DFT results

Cd3CsLiO4 (space group No. 8)
functional: hybrid DFT (HSE06)
remark: doubtful: it includes the strain energy of another functional's geometry
heat of formation: -1.19 eV per atom